substrate-free film of 10 cation layers cut parallel to (100) from crystalline TiO2 of the α-PbO2 structure type (Pbcn), Miller indices referred to a 4.5 × 5.5 × 4.9 Å cell, clean surface
functional: one-shot HSE06 on r2SCAN+rVV10 orbitals and geometries
remark: not checked against measurements; these methods wrongly put other TiO2 phases below rutile
E − E_bulk(rutile, P42/mnm): 205.8 meV per cation
E_rel of the parent bulk (ref. bulk rutile, P42/mnm): -8.7 meV per cation